Simulation summary

Task: estimate the HSE12 result for the (100) surface of Fe5Ga in Cmmm (3.9 Å film).
Answer: density of states within about 0.2 eV of the Fermi level 0.229 states/eV per atom, spin polarisation near the Fermi level -8.55 % and largest spin moment on one atom 3.313 μB

Task: estimate the PBEsol+SOC result for cubic TiMn2Sb (titanium manganese antimonide) in Fm-3m.
Answer: density of states within about 0.2 eV of the Fermi level 0.738 states/eV per atom, largest spin moment on one atom 0.600 μB and largest orbital moment on one atom, in size 0.018 μB

Q: What does HISS give for tetragonal Ta-Pd compound TaPd in P4/mmm?
A: The density of states within about 0.2 eV of the Fermi level is 0.578 states/eV per atom and the mean Fermi velocity is 6.496 10⁵ m/s.

Task: estimate the GGA-PBEsol result for the (100) surface of EuCo2P2 in I4/mmm (7.6 Å film).
Answer: density of states within about 0.2 eV of the Fermi level 1.209 states/eV per atom, spin polarisation near the Fermi level 56.37 % and largest spin moment on one atom 6.697 μB

Task: estimate the r²SCAN result for the (11-20) surface of SrAu2AgZn2 in P-3m1 (8.9 Å film) (remark: doubtful).
Answer: density of states within about 0.2 eV of the Fermi level 0.426 states/eV per atom

Task: estimate the HSE result for the alpha′-Ag3In (111) surface (7.2 Å thick film) (remark: doubtful: the k-mesh, or the interpolation on it, may be too coarse).
Answer: density of states within about 0.2 eV of the Fermi level 0.346 states/eV per atom

Q: What does r²SCAN give for a thin (110)-oriented layer of Ru-Ir-Ni-Al compound Ru3Ir2NiAl2 (around 8 Å in thickness, indices relative to the ordered structure's axes, outermost Al exchanged for Ga)?
A: The density of states within about 0.2 eV of the Fermi level is 0.987 states/eV per atom.

Q: What does optPBE-vdW give for the tetragonal Mg-Hf-Zn compound MgHf4Zn5 (110) surface in P4/mmm (4.6 Å thick film)?
A: The density of states within about 0.2 eV of the Fermi level is 0.930 states/eV per atom.

Task: estimate the GGA-PBEsol result for a (001) film of WMoIrAg (about 10 Å thick (on the ordered crystal's own axes), with Ru for the outermost Mo).
Answer: density of states within about 0.2 eV of the Fermi level 1.150 states/eV per atom

Q: What does TM give for the (11-20) face of rhombohedral MgTi2C (magnesium titanium carbide) in R-3m (9.2 Å thick film)?
A: The density of states within about 0.2 eV of the Fermi level is 0.867 states/eV per atom.

Task: estimate the mBEEF result for the trigonal Nb-W-Mo compound Nb2W3Mo4 (0001) surface in P-3m1 (16.6 Å thick film).
Answer: density of states within about 0.2 eV of the Fermi level 0.611 states/eV per atom

Q: What does DFT-LDA give for tetragonal MnGaGe (manganese gallium germanide) in I4/mmm?
A: The density of states within about 0.2 eV of the Fermi level is 0.538 states/eV per atom, the spin polarisation near the Fermi level is 17.46 % and the largest spin moment on one atom is 2.631 μB.
Experimentally, MnGaGe (Cu2Sb type, P4/nmm) has an ordered moment of 1.66 μB (for Mn, M(I) site).

Task: estimate the GGA-PBEsol result for a thin (001)-oriented layer of Sc2Ti2CBi2 (around 15 Å in thickness, indices relative to the ordered structure's axes, outermost Sc exchanged for Lu).
Answer: density of states within about 0.2 eV of the Fermi level 0.713 states/eV per atom

Q: What does GGA-PBEsol give for the (10-11) face of rhombohedral Ta2NbIn2Se6 (tantalum niobium indium selenide) in R32 (15.2 Å thick film)?
A: The density of states within about 0.2 eV of the Fermi level is 0.298 states/eV per atom.

Task: estimate the HSE result for tetragonal BaRh2GaAs (barium rhodium gallium arsenide) in I4mm.
Answer: density of states within about 0.2 eV of the Fermi level 0.203 states/eV per atom

Task: estimate the GGA-PBEsol result for the (0001) face of hexagonal Au2Ga2Sb (gold gallium antimonide) in P6_3/mmc (6.4 Å thick film).
Answer: density of states within about 0.2 eV of the Fermi level 0.381 states/eV per atom

Task: estimate the HSE12s result for the tetragonal Sc-Zn-Al compound Sc2ZnAl2 (100) surface in P4/mbm (6.5 Å thick film).
Answer: density of states within about 0.2 eV of the Fermi level 0.659 states/eV per atom

Q: What does GGA-PBEsol give for the rhombohedral La-Rh-Ni-Ga compound LaRh2NiGa4 (10-10) surface in R-3m (3.6 Å thick film)?
A: The density of states within about 0.2 eV of the Fermi level is 0.471 states/eV per atom.

Q: What does r2SCAN+D3(BJ) give for a nanosheet of rhombohedral VSn2Se6 (vanadium tin selenide) in R-3 (1 ML) (remark: doubtful: the cells may differ in a second way, such as a distortion that only some of them made, so their differences needn't come from the stated change)?
A: The density of states within about 0.2 eV of the Fermi level is 0.337 states/eV per atom.

Q: What does BEEF-vdW give for the monoclinic Ca-Pd-Sn compound Ca3Pd2Sn3 (010) surface in C2/m (6.9 Å thick film)?
A: The density of states within about 0.2 eV of the Fermi level is 0.567 states/eV per atom.

Q: What does vdW-DF give for the cubic Pd6BBi2 (111) surface in Fm-3m (9.6 Å thick film) (remark: doubtful)?
A: The density of states within about 0.2 eV of the Fermi level is 0.491 states/eV per atom.

Task: estimate the HISS result for the tetragonal Sc-Mo compound Sc3Mo4 (101) surface in I4/mmm (9.4 Å thick film).
Answer: density of states within about 0.2 eV of the Fermi level 0.679 states/eV per atom

Task: estimate the r²SCAN result for a thin (10-10)-oriented layer of Fe-Al compound Fe3Al (thickness ≈ 9 Å, indexed as {10-10} in the underlying hexagonal cell, Ru substituted for the outermost Fe).
Answer: density of states within about 0.2 eV of the Fermi level 0.762 states/eV per atom, spin polarisation near the Fermi level -40.75 % and largest spin moment on one atom 2.623 μB

Q: What does GGA-PBEsol give for the orthorhombic Ru-Ni compound RuNi4 (010) surface in Immm (7.1 Å thick film)?
A: The density of states within about 0.2 eV of the Fermi level is 1.885 states/eV per atom.

Task: estimate the HSE result for the hexagonal Ce-Pt-In compound CePtIn (10-10) surface in P-62m (19.5 Å thick film).
Answer: density of states within about 0.2 eV of the Fermi level 0.656 states/eV per atom

Task: estimate the HISS result for the (10-10) surface of Ba2IrNiZn6 in R-3m (7.6 Å film).
Answer: density of states within about 0.2 eV of the Fermi level 0.354 states/eV per atom

Task: estimate the r²SCAN result for the tetragonal Au-Hf compound AuHf (001) surface in P4/nmm (12.5 Å thick film).
Answer: density of states within about 0.2 eV of the Fermi level 0.706 states/eV per atom

Q: What does r²SCAN give for the tetragonal CeRuAsO (100) surface in P4/nmm (4.1 Å thick film)?
A: The density of states within about 0.2 eV of the Fermi level is 0.706 states/eV per atom, the spin polarisation near the Fermi level is 33.97 % and the largest spin moment on one atom is 0.618 μB.

Q: What does HISS give for the tetragonal Ba-Ga compound Ba9Ga4 (101) surface in I4/m (10.4 Å thick film)?
A: The density of states within about 0.2 eV of the Fermi level is 0.696 states/eV per atom.

Q: What does r²SCAN give for a (001) film of HfSi (about 8 Å thick, with Pt for the outermost Hf)?
A: The density of states within about 0.2 eV of the Fermi level is 0.637 states/eV per atom.

Q: What does SOGGA give for the (11-20) face of hexagonal IrB (iridium boride) in P-6m2 (13.6 Å thick film)?
A: The density of states within about 0.2 eV of the Fermi level is 0.444 states/eV per atom.

Task: estimate the GGA-PBEsol result for the tetragonal Ru-Ni-Cu compound Ru2NiCu (110) surface in P4/mmm (7.2 Å thick film).
Answer: density of states within about 0.2 eV of the Fermi level 1.692 states/eV per atom